Sc2Ti3Zn2 (R3m, no. 160) | DFT (r2SCAN) | number of electrons in occupied 3d states per Sc atom: 2.1 | band center ε_3d − EF of occupied Sc states: -1.47 eV | number of electrons in occupied 3d states per Ti atom: 3.0 | band center ε_3d − EF of occupied Ti states: -1.27 eV | number of electrons in occupied 3d states per Zn atom: 9.9 | band center ε_3d − EF of occupied Zn states: -7.32 eV
N8Na4U3Zn (R-3m, no. 166) | DFT (r2SCAN) | valence-band hole effective mass within the ab plane: 1.2 mₑ | hole effective mass along the c axis: 6.1 mₑ
NaYTe4O10 (P42/nbc) | DFT (r2SCAN) | Vzz at the Na nucleus: 1.43 ×10²¹ V/m² | EFG asymmetry parameter η at the Na site: 0.00 | magnitude of e²qQ/h at the Na site: 3.61 MHz | highest ν_NQR(Na): 1.80 MHz | Vzz at the Y nucleus: 2.74 ×10²¹ V/m² | EFG asymmetry parameter η at the Y site: 0.22
Ag8Al4Ca (I4/mmm, no. 139) | DFT (r2SCAN) | mean atoms-in-molecules (AIM) charge on Ca: 1.43 e | mean atoms-in-molecules (AIM) charge on Ag: -0.64 e | mean atoms-in-molecules (AIM) charge on Al: 0.91 e
BCo6P (C2, no. 5) | DFT (r2SCAN) | bare plasma frequency ωpl: 2.70 eV | root mean square (RMS) electron velocity on the Fermi surface: 2.19 ×10⁵ m/s | electrical resistivity times electron MFP: 21.0 ×10⁻¹⁶ Ω m² | ħω_p,min: 2.02 eV | maximum plasma energy ħω_p: 3.13 eV | ρλ along the most favorable axis: 17.3 ×10⁻¹⁶ Ω m²
Ir5Nb4Zn (P4/mmm, no. 123), 193Ir Mössbauer spectrum | DFT (r2SCAN) | mean isomer shift δ with respect to metallic iridium: 0.82 mm/s
CoMnRhSb (F-43m, no. 216) | DFT (r2SCAN) | bare plasma frequency ωpl: 5.02 eV | root mean square (RMS) electron velocity on the Fermi surface: 8.58 ×10⁵ m/s | electrical resistivity times electron MFP: 16.8 ×10⁻¹⁶ Ω m² | spin polarization of the current: 100 %
As3Ba2PdPt4 (P-4m2, no. 115) | DFT (r2SCAN) | number of electrons in occupied 4s states per As atom: 1.7 | band center ε_4s − EF of occupied As states: -11.56 eV | number of electrons in occupied 4p states per As atom: 3.7 | band center ε_4p − EF of occupied As states: -4.07 eV
AgFeMo2O8 (C2/c, no. 15) | r²SCAN+U | VB1–VB2 splitting in the spin channel of the VBM: 0.00 eV
Br3Pr (P63/m, no. 176) | r²SCAN+rVV10 shifted to the HSE06 gap | long-wavelength index of refraction: 2.08 | optical permittivity ε_opt: 4.31 | n at 589 nm: 2.14 | Δn (long-wavelength limit): 0.045 | Δn at 589 nm: 0.048 | Abbe's number: 24
Er2PbS4 (Pnma, no. 62) | hybrid DFT (HSE06) (remark: 4f levels left out) | calculated E_gap: 3.12 eV
Cs4P2Zn (R-3m, no. 166) | r²SCAN+rVV10 | valence-band hole effective mass within the ab plane: 1.6 mₑ | hole effective mass along the c axis: 1.4 mₑ